Compound & Case & Functional & Formation enthalpy [eV] \\
\hline
BiSbSe$_3$ & neutral Se vacancy (next to 3 Bi and 3 Sb) in a sheet, 35-atom supercell, elemental reference states & DFT-PBEsol & 1.8 \\